Compound & Space group & System & Theory & Remark & Result \\
\hline
Zn$_3$O$_2$S(100) surface & Imm2 & d$_{slab}$ = 5.2 Å & PBE+D3(BJ) & - & electron affinity 4.03 eV \\
Mg$_3$Sc(111) surface & Pm$\bar{3}$m & d$_{slab}$ = 10.3 Å & WC & - & density of states within about 0.2 eV of the Fermi level 0.962 states/eV per atom \\
Ga$_2$CS & R3m & neutral point defect v$_\text{Ga}$ (3-fold site), 28-atom cell, chemical potentials of the pure elements & GGA-PBEsol & - & formation energy 5.14 eV \\
GeTiO$_3$ & - & point defect Al$_\text{Ge}$ in a sheet, 1 of 6 replaced & GGA-PBEsol & - & net spin moment of the cell 1 μB; largest spin moment on one atom 0.138 μB \\
Ga3Al2PAs4 & Cm & - & PBEsol+D3(BJ) & - & hole mass (harmonic mean over directions) 0.149 m_e \\
TiWCN & P3m1 & - & MACE-MPA-0 (machine-learned potential) & - & formation energy -0.62 eV/atom \\
MgHg$_3$Zn$_2$O$_6$ & P3m1 & point defect Mn$_\text{Zn}$ (site 2 of 2), 1 of 6 replaced & r²SCAN+rVV10 & doubtful: the moment doesn't fit the electron count, so bands are partly filled on this k-mesh & calculated gap between filled and empty levels 0.000 eV \\
4H-zinc sulphide & - & point defect Cd$_\text{Zn}$ (site 1 of 2), 1 of 16 replaced & PET-OMat-S (machine-learned potential) & - & substitution energy 0.53 eV \\
triclinic potassium iodate & - & point defect Si$_\text{I}$ (site 4 of 4), 12.5% Si-doped & GGA-PBE & doubtful: the moment doesn't fit the electron count, so bands are partly filled on this k-mesh & net spin moment of the cell 0.750 μB; largest spin moment on one atom 0.124 μB \\
NiAl$_2$(11$\bar{2}$0) surface & P$\bar{3}$m1 & d$_{slab}$ = 7.0 Å & GGA-PBE & doubtful: it includes the strain energy of another functional's geometry & surface energy 1.37 J/m2 \\
Ga$_6$PN$_5$ & P31m & - & GGA-PBE & - & Vickers hardness (empirical estimate) 13.29 GPa; longitudinal speed of sound in a polycrystal 6.919 km/s; transverse speed of sound in a polycrystal 3.994 km/s; elastic Debye temperature 561.1 K \\
Pb5SSe4 & I4/mmm & (110) surface, 6.1 Å film & GGA-PBEsol & doubtful & surface energy 0.17 J/m2 \\
orthorhombic lanthanum scandate & - & - & GGA-PBE & doubtful: it includes the strain energy of another functional's geometry & formation energy -3.52 eV/atom \\
LuGaO$_3$(001) surface & C2/m & d$_{slab}$ = 6.0 Å & PBE+D3(BJ) & - & electron affinity 4.39 eV \\
Hf$_4$S$_3$Se$_5$ & - & nanosheet & GGA-PBE & doubtful & mean electron effective mass 0.37 m_e \\
NaHS & P21/m & (110) surface, 8.7 Å film & HSE & - & calculated band gap 4.25 eV \\
Li$_2$MnN$_2$ & P$\bar{3}$m1 & - & GGA-PBEsol & - & lattice constant a 2.984 Å; lattice constant c 5.328 Å \\
InGa$_2$N$_3$(100) surface & Cmc2$_1$ & d$_{slab}$ = 9.9 Å & GGA-PBEsol & - & electron affinity 4.88 eV \\
Y$_2$In(10$\bar{1}$0) surface & P6$_3$/mmc & d$_{slab}$ = 9.2 Å & GGA-PBEsol & - & mean distance to the nearest neighbour 3.092 Å; distance between the film's outermost nuclei 7.641 Å; shortest distance between two atoms 2.987 Å \\
B$_4$N$_3$P & R$\bar{3}$m & nanosheet, 1 monolayer & DFT-LDA & doubtful & ionization energy 6.13 eV \\
ZnSiCS(11$\bar{2}$0) surface & R3m & d$_{slab}$ = 6.6 Å & PBE+D3(BJ) & - & electron affinity 3.75 eV \\
InGaAlN$_3$ & Imm2 & neutral point defect v$_\text{N}$ (next to 2 Ga and 2 In), 30-atom cell, chemical potentials of the pure elements & GGA-PBE & doubtful: it includes the strain energy of another functional's geometry & formation energy 2.28 eV \\
Nb2Br3Cl5 & P1 & - & r²SCAN+D3(BJ)-ATM & - & energy of mixing from NbCl4 and NbBr4 in the C2/m structure 13.02 meV/atom \\
orthorhombic dinickel silicide & - & neutral point defect v$_\text{Si}$, 24 atoms/cell & GGA-PBEsol & - & mean outward shift of the defect site's first shell of neighbours -0.019 Å; largest shift of a host atom 0.185 Å \\